First-principles data

InAlSc2N4 (Cm, No. 8) | DFT-PBE | average distance d_avg from Sc to the 6 nearest atoms: 2.246 angstrom | average distance d_avg from Al to the 6 nearest atoms: 2.146 angstrom
titanium diantimonide (TiSb2), film with its surfaces parallel to the (101) planes, ~11 Å thick, outermost Sb replaced by Sn | DFT-r2SCAN | E_vac − E_F: 4.11 eV